At the rev-vdW-DF2//r²SCAN+rVV10 level, the reaction O-H* + Ge2H6 → O-GeH3* + GeH4 (first ligand exchange; GeH3 = germyl) on α-cristobalite SiO2(101) with 4.9 single silanols per nm² (1.63 nm² cell) (remark: r2SCAN+rVV10 missed its lab check on barriers) shows a transition-state energy above the adsorbed reactants of 1.84 eV, a TS energy relative to isolated reactants of 1.52 eV, an activation barrier for the reverse reaction, starting from the adsorbed products of 1.69 eV and an overall activation energy (maximum energy increase from any state to any later state, including desorption) of 1.84 eV.